Computed values

InScSi<sub>2</sub>O<sub>7</sub> (C2) | r²SCAN+rVV10 | harmonic average of the effective mass of holes over crystal directions: 2.280 m0
Th (Fm-3m), started as I4/mmm | SevenNet-l3i5 (machine-learned potential) | ν<sub>VRH</sub>: 0.339 | polycrystalline longitudinal sound velocity: 2.660 km s⁻¹ | v<sub>t</sub> (polycrystal): 1.313 km s⁻¹ | θ<sub>D</sub> from elastic constants: 138.0 K [measured: Poisson's ratio 0.27 (fcc (α-Th), 298 K, annealed), longitudinal speed of sound 2850 m/s (fcc), transverse speed of sound 1.57 km/s, Debye temperature 165 K (low-temperature limit (0 K))]